Formula & Symmetry & Functional & Result \\
\hline
ZnSc2Se4 & Fd-3m & r²SCAN & ρ$_{calc}$ 4.70 g/cm3; formation energy with respect to competing phases 14 meV/atom; atomization energy per atom 4.44 eV atom⁻¹ \\
orthorhombic Zr$_{2}$Mn$_{2}$FeAl (110) & Cmcm, no. 63 & r²SCAN & surface energy σ 2.0 J/m^2 \\
cubic AsS$_{3}$ & I2$_{1}$3, no. 199 & G0W0 with spin-orbit coupling & calculated band gap E$_{g}$ 3.5 eV \\
rhombohedral La$_{2}$AsP & R$\bar{3}$m, no. 166 & r²SCAN+rVV10 & magnetization M 0.0 μ_B/atom \\